* hydroxylated m-ZrO2(-111) slab with 4.5 bridge-bonded OH per nm² of surface, C atom (in C4H12NSi; bonded to 2 H, N and C; one of 2 alike) of the adsorbed product of the step O-H* + SiH2(NEt2)2 → O-SiH2(NEt2)* + HNEt2, θ = 0.75 nm⁻²: r²SCAN ΔSCF on r²SCAN+rVV10 geometries (remark: its lab check passed, but had no case like this; the product may have lower forms) core-level C 1s binding energy (from the vacuum level of the adsorbate-free surface, calibrated to one measured line) 290.69 eV
* adsorbate-free Mo (110) facet, C atom (in C4H10AlO; bonded to 3 H and C; 2.8 Å above the adsorbate-free surface's top heavy atom) of reacted AlMe2(OiPr) (split into C4H10AlO (on Mo) and CH3 (on Mo)), θ = 0.89 nm⁻²: r²SCAN ΔSCF on r²SCAN+rVV10 geometries (remark: its lab check passed, but had no case like this; other products may be lower) core-level C 1s binding energy (from the Fermi level, calibrated to one measured line) 284.78 eV
* gaseous butanal, C atom (bonded to 2 H and 2 C; C-C 1.50 to 1.52 Å), molecule in isolation: RPBE ΔSCF on r²SCAN+rVV10 geometries core-level C 1s binding energy (from the vacuum level, calibrated to one measured line) 291.07 eV, core-level C 1s binding-energy shift (relative to C bonded to 4 H in gaseous CH4) 0.23 eV
* adsorbate-free Ru (0001) facet, C atom (bonded to 2 C, and to 3 Ru of the surface; one of 2 alike) of intact adsorbed 3-hexyne, θ = 0.99 nm⁻²: RPBE ΔSCF on r²SCAN+rVV10 geometries (remark: its lab check passed, but had no case like this) core-level C 1s binding energy (from the Fermi level, calibrated to one measured line) 284.06 eV
* clean AlN(10-10) surface, C atom (bonded to 3 H and O) of intact adsorbed MeOH, θ = 1.08 nm⁻²: HSE06 ΔSCF on r²SCAN+rVV10 geometries (remark: its lab check passed, but had no case like this; at best metastable, as a reacted form is lower) core-level C 1s binding energy (from the vacuum level of the adsorbate-free surface, calibrated to one measured line) 292.38 eV
* adsorbate-free Rh (111) facet, C atom (bonded to 3 H and Al) of intact adsorbed AlMe2Cl, θ = 1.01 nm⁻²: RPBE ΔSCF on r²SCAN+rVV10 geometries (remark: its lab check passed, but had no case like this; partly dissociated, with a bond stretched by over 18%; at best metastable, as a reacted form is lower) core-level C 1s binding energy (from the Fermi level, calibrated to one measured line) 283.09 eV
* clean TiN(100) surface, C atom (bonded to 2 H and 2 C; one of 2 alike) of intact adsorbed BuNH2, θ = 0.86 nm⁻²: r²SCAN ΔSCF on r²SCAN+rVV10 geometries (remark: its lab check passed, but had no case like this; the hole is probably overscreened in this small cell) core-level C 1s binding energy (from the Fermi level, calibrated to one measured line) 286.55 eV
* (111)-oriented CoSi2 with a bare surface ending in the atomic planes Si, Co, Si, C atom (bonded to H and 2 C, and to Co of the surface) of intact adsorbed hexafluoroacetylacetone (enol), θ = 0.91 nm⁻²: RPBE ΔSCF on r²SCAN+rVV10 geometries (remark: its lab check passed, but had no case like this) core-level C 1s binding energy (from the Fermi level, calibrated to one measured line) 284.30 eV